First-principles data

| Crystal | Space group | Method | Remark | top zone-centre optical mode [1/cm] |
|---|---|---|---|---|
| W3VN4 | Pm | DFT-PBEsol | without LO-TO splitting | 701 |